First-principles data

According to r²SCAN, Rb2SrPu3O12 (space group P-1) has a formation energy of -2.60 eV per atom. According to r²SCAN, InCu4Pd7 (space group P-1) has a formation energy of -0.20 eV per atom. At the r²SCAN level, CuSc3Si2 (space group Pnma) shows a formation energy of -0.70 eV per atom. According to r²SCAN, Sc3C (space group R-3m) has a formation energy of -0.36 eV per atom.